At the HSE level, Cs3BaMn2F9 (P-3m1) shows a sizes of the largest moments within atomic spheres (Mn) of 4.26 μB. According to r²SCAN, tetragonal FeRh5Ir2 (I4/mmm, No. 139) has a resistivity times mean free path along worst axis of 10.4 ×10⁻¹⁶ Ω m². According to r²SCAN, NaP4N7 (C2/c) has a gap slope with pressure of -16.8 meV/GPa, a calculated gap slope with log volume of 1.91 eV, a calculated least direct gap slope with log volume of 2.30 eV and a hydrostatic bulk modulus of 114 GPa. According to r²SCAN, monoclinic Sr2Ca2IrO6 (C2, No. 5) has a net moment of 0.1 μB/atom. At the r2SCAN+rVV10 level, cubic PbSe (lead(II) selenide) (Pm-3m, No. 221) shows a colour CIELAB (L*) of 76, a colour CIELAB (a*) of -5, a colour CIELAB (b*) of -2 and a colour CIELAB (C*) of 5. Experiment gives RbFeSe2 (C2/c) a Néel temperature of 250 K (single crystal). According to r²SCAN, monoclinic RbFeSe2 (C2/c, No. 15) has a Neel temperature of 270 K, a mean field temperature of 1740 K, a Curie Weiss temperature of -1980 K, a magnon bandwidth of 209 meV, a fastest magnon speed of 90 km/s and a slowest magnon speed of 7.0 km/s. According to r²SCAN, triclinic Li3AlMo2O6(AsO4)2 (P-1, No. 2) has an elastic constant (C44) of 55.1 GPa, an elastic constant (C55) of 42.2 GPa, an elastic constant (C66) of 36.1 GPa, an elastic constant (C14) of 14.2 GPa, an elastic constant (C15) of 6.3 GPa and an elastic constant (C16) of -18.4 GPa. According to r²SCAN, rhombohedral Rh2PdSn4 (R-3m, No. 166) has a states at the Fermi level per eV per atom of its element (Rh 4d) of 0.43, a states at the Fermi level per eV per atom of its element (Pd 4d) of 0.20, a states at the Fermi level per eV per atom of its element (Sn 5s) of 0.058 and a states at the Fermi level per eV per atom of its element (Sn 5p) of 0.31. According to r²SCAN, tetragonal LiBaAgSiS4 (I-4, No. 82) has a volume of 22 Å³/atom. According to HSE, trigonal SrInAs (P3m1, No. 156) has a calculated least direct gap of 0.72 eV and a calculated band gap with spin-orbit coupling of 0.57 eV. At the r²SCAN level, tetragonal V2Ni9Sb (P4/mmm, No. 123) shows an elastic constant (C11) of 304 GPa, an elastic constant (C12) of 165 GPa, an elastic constant (C13) of 168 GPa, an elastic constant (C33) of 283 GPa, an elastic constant (C44) of 94.4 GPa and an elastic constant (C66) of 125 GPa. At the r2SCAN+U level, monoclinic TlCoF5 (C2/c, No. 15) shows a field gradient Vzz (Tl) of -20.0 ×10²¹ V/m², a field gradient's asymmetry (Tl) of 0.25, a field gradient Vzz (Co) of -9.36 ×10²¹ V/m², a field gradient's asymmetry (Co) of 0.26, a quadrupole coupling size (Co) of 95.1 MHz and a highest NQR line (Co) of 20.2 MHz. At the r²SCAN level, Pd4CuInP (P4/mmm) shows a wavelength (dip in reflectance) of 620 nm and a reflectance (dip in reflectance) of 55 %. At the r²SCAN level, K2Bi2Al2O7 (P-3m1) shows a distance to the next valence band of 0.03 eV. At the r²SCAN level, Ir-193 Mossbauer data on hexagonal Sc2Ir3Si (P63/mmc, No. 194) shows an isomer shift against Ir metal (Ir) of 0.70 mm/s. According to r²SCAN, tetragonal Cu4CrSe4 (I-42m, No. 121) has a site moments (Cr) of 2.78 μB and a site moments (Se) of -0.10 μB.